Computed values

Task: estimate the GLLB-SC result for SiGe5C6 in P31m, #157.
Answer: calculated band gap 3.7 eV

Q: What does r2SCAN+D3(BJ) give for IrBr3 in C2/m?
A: The formation energy is -0.6 eV/atom.
Experiment gives it a formation enthalpy of -177.8 kJ/mol (298.15 K).

Task: estimate the HSE06@PBE result for the (11-20) surface of AlBNP in P3m1 (4.8 Å film).
Answer: ionization potential 6.0 eV

Q: What does PET-OMat-S (machine-learned potential) give for Sc3Ga5BAl3N12 in P31m, #157?
A: The volume is 12 Å³/atom.

Q: What does PBEsol give for the ordered In0.5Ga0.5P0.5Sb0.5 (11-20) surface in R3m, #160 (8.4 Å film)?
A: The surface energy is 0.3 J/m2.

Q: What does PBEsol give for MnFe2Co in P3m1, #156?
A: The elastic constant C13 is 167.7 GPa, the elastic constant C33 is 625.2 GPa, the elastic constant C44 is 165.3 GPa, the Poisson's ratio (Hill average) is 0.261, the longitudinal speed of sound in a polycrystal is 7.636 km/s and the transverse speed of sound in a polycrystal is 4.340 km/s.

Q: What does PET-OMAD-S (machine-learned potential) give for the Sn3Ge3SeS2Te3 (010) surface in Cm, #8 (6.2 Å film)?
A: The surface energy is 0.5 J/m2.

Q: What does r2SCAN give for HfZrN in Pmn2_1, #31?
A: The lattice constant a is 3.268 Å, the lattice constant b is 5.465 Å and the lattice constant c is 5.284 Å.

Q: What does PBE+D3(BJ) give for the neutral B interstitial in Ta2Se in P4/nmm, #129 (24-atom cell, Ta-rich)?
A: The formation energy is 1.0 eV.

Q: What does LDA (VWN) give for Te at the Cl position in SiS2-type beryllium chloride (25% Te)?
A: The net spin moment of the cell is 1 μB and the largest spin moment on one atom is 0.521 μB.

Q: What does HSEsol give for the ordered Zr0.5Ti0.5O2 (001) surface in P2/c, #13 (10.3 Å film)?
A: The electron affinity is 3.4 eV.

Q: What does HSE06@PBE give for the ordered Na0.75Li0.25S (11-20) surface in P-6m2, #187 (4.3 Å film)?
A: The calculated smallest direct gap is 2.785 eV.

Q: What does r2SCAN give for Heusler TiCo2Sn in Fm-3m, #225 (remark: doubtful)?
A: The density of states within about 0.2 eV of the Fermi level is 0.209 states/eV per atom and the spin polarisation near the Fermi level is 99.63 %.

Task: estimate the r2SCAN result for KLaSiS4 in P21/m.
Answer: calculated widest gap near the Fermi level 3.071 eV and calculated gap between filled and empty levels 3.071 eV

Q: What does PBEsol+D3(BJ) give for a 2D sheet of 1T-tin disulfide (1 layer)?
A: The electron affinity is 5.2 eV.
In the lab, SnS2 (P-3m1) shows an electron affinity of 4.16 eV (single crystal, 300 K, slight surface contamination, possible band bending, XPS and IPES).

Q: What does r2SCAN give for Ta5As4 in I4/m, #87?
A: The density of states within about 0.2 eV of the Fermi level is 0.325 states/eV per atom.

Q: What does PBEsol give for PtGeO3 in Cc, #9?
A: The calculated widest gap near the Fermi level is 0.395 eV and the calculated gap between filled and empty levels is 0.395 eV.

Q: What does PBE+D3(BJ) give for a 2D sheet of Y2GeI2 in R-3m, #166 (1 layer)?
A: The mean distance to the nearest neighbour is 2.981 Å, the height between the outermost atoms is 7.113 Å and the lattice constant a is 4.189 Å.

Task: estimate the PBEsol result for a neutral missing Al atom in ordered In0.5Al0.5As0.5Sb0.5 in R3m, #160 (28-atom cell).
Answer: density of states within about 0.4 eV of the Fermi level 0.409 states/eV per atom

Q: What does PBE give for Mo6IrNi in Pm-3, #200?
A: The density of states within about 0.4 eV of the Fermi level is 1.143 states/eV per atom.

Q: What does LDA give for Sn3Si5GeC9 in P31m, #157?
A: The formation energy is 0.3 eV/atom.

Task: estimate the PBE result for a sheet of W2MoS3Se3 in Cm (2 layers) (remark: doubtful).
Answer: electron affinity 3.7 eV

Q: What does PBEsol give for a (110) slab of iron (Fe) (about 14 Å thick)?
A: The magnetic moment is 2.2 μB/atom.

Q: What does MACE-MPA-0 (machine-learned potential) give for the YCu (110) surface in Pm-3m, #221 (9.8 Å film)?
A: The surface energy is 0.9 J/m2.

Task: estimate the r2SCAN+rVV10 result for HfSnO4 in Cmmm, #65.
Answer: volume 12 Å³/atom

Q: What does vdW-DF2 give for the (0001) surface of hexagonal La2O3 in P-3m1 (18.6 Å film)?
A: The calculated smallest direct gap is 3.862 eV.
In experiments on La2O3 (C-form, Ia-3), the optical gap is 5.6 eV (film, onset of strong absorption, UV absorption edge).

Task: estimate the rev-vdW-DF2 result for Pb substituting for In (next to 1 In, 1 S and 2 Se) in a sheet of In3GaSe3S (16.7% Pb).
Answer: work function 4.7 eV

Task: estimate the PBEsol+D3(BJ) result for the (110) surface of BeZnSe2 in I-42d (7.8 Å film) (remark: doubtful: it includes the strain energy of another functional's geometry).
Answer: surface energy 0.9 J/m2

Task: estimate the PBEsol result for In6N5P in P3m1, #156.
Answer: lattice constant a 3.615 Å and lattice constant c 17.89 Å

Task: estimate the vdW-DF2 result for a neutral Ti-on-Te antisite in WTiS2Te2 in P-6m2, #187 (24-atom cell, from the pure elements) (remark: doubtful: it includes the strain energy of another functional's geometry).
Answer: formation energy -0.3 eV

Q: What does HSE06@PBE give for the corundum-type gallium(III) oxide (0001) surface (6.7 Å film)?
A: The calculated smallest direct gap is 4.822 eV.
Measurements on bulk Ga2O3 (α (corundum), R-3c) find a smallest direct gap of 5.3 eV.

Task: estimate the HSEsol result for ordered In0.75Ga0.25Se in Pm, #6.
Answer: calculated band gap 1.0 eV